* 211 MAX phase V2AlC, dilute H impurity: r²SCAN heat of solution of hydrogen on the carbon sublattice 0.14 eV, solution energy of H on the C site at saturation 0.47 eV, H_C defect relaxation volume ΔV_rel -3.2 Å³
* Hf3ZrC2 (R-3m), dilute H solute: r²SCAN heat of solution of hydrogen on the carbon sublattice 0.07 eV, solution energy of H on the C site at saturation 1.23 eV, H_C defect relaxation volume ΔV_rel -2.8 Å³
* 211 MAX phase Zr2AlC, dilute H impurity: r²SCAN heat of solution of hydrogen on the carbon sublattice 0.90 eV, solution energy of H on the C site at saturation 1.95 eV, H_C defect relaxation volume ΔV_rel -2.2 Å³
* V4AlC3 MAX phase, dilute H impurity: r²SCAN heat of solution of hydrogen on the carbon sublattice -0.25 eV, solution energy of H on the C site at saturation 0.01 eV, H_C defect relaxation volume ΔV_rel -0.9 Å³